Calculated properties

Task: estimate the transition-state theory on r2SCAN+rVV10 result for the reaction O-[C5H15N2Si]* + MoCl5 → O-MoCl4* + [C5H15N2Si]Cl at a full inhibitor layer of tris(dimethylamino)(methyl)silane (bound by SiMe(NMe2)3 + H* → SiC5H15N2* + C2H7N; 1.4 per nm²) on amorphous SiO2 surface bearing 4.1 OH groups per nm² (in-plane cell area 1.45 nm², pressure of the gas 10 Pa) (remark: not checked against measurements; one patch of a glass that a learned potential made; the adsorbed precursor is ionized, so this holds only at about one per cell; the slab has a lower form; with estimated vibrations).
Answer: log10 of the prefactor of the reaction from the adsorbed state in s⁻¹ (400 °C) 12.2 and log10 of the rate constant of the reaction from the adsorbed state in s⁻¹ (400 °C) -2.0